Calculated properties

compound  symmetry  method  result
ScPa2B6C3  P6/mmm, #191  DFT-r2SCAN  electrons per atom (filled shells, Pa 6d) 2.4; electrons per atom (filled shells, Pa 5f) 1.7; band centre from the Fermi level (filled shells, Pa 5f) -1.59 eV; electrons per atom (filled shells, Sc 3d) 1.8; band centre from the Fermi level (filled shells, Sc 3d) -3.18 eV; electrons per atom (filled shells, B 2p) 2.4
Zn4ZrMg2  Immm, #71  DFT-r2SCAN  electrons per atom (filled shells, Zr 4d) 3.7; band centre from the Fermi level (filled shells, Zr 4d) -1.86 eV; electrons per atom (filled shells, Zn 3d) 10; band centre from the Fermi level (filled shells, Zn 3d) -7.55 eV